We ran r2SCAN+U shifted to the HSE06 gap on FeSrKF6 in P312, trigonal and found that its refractive index at long wavelengths is 1.45, its electronic permittivity is 2.09, its refractive index at 589 nm is 1.46, its birefringence at long wavelengths is 0.011, its birefringence at 589 nm is 0.011 and its Abbe number is 57.
When AlZn3Sr in I4mm, tetragonal is calculated with r2SCAN, the shear modulus is 27.5 GPa, the Young's modulus is 70.9 GPa, the Poisson ratio is 0.29, the density is 5.02 g/cm³, the hydrostatic bulk modulus is 55.8 GPa and the universal anisotropy index is 0.51.
We ran r2SCAN on Sn3Ta2Sc4C3 in C2/c, monoclinic and found that its formation energy is -0.75 eV/atom.
We ran r2SCAN+U on NiZnMg14O16 in Pmmm, orthorhombic and found that its bulk modulus is 171 GPa.